Calculated properties

DFT-PBEsol predicts that a stack of monoclinic HfO2(001) between TiN(111) electrodes (interface number 2) (remark: one small model of the interface; the same calculation in HSE06 failed its lab check) has an electron barrier from the Fermi level to the oxide's CBM of 0.72 eV.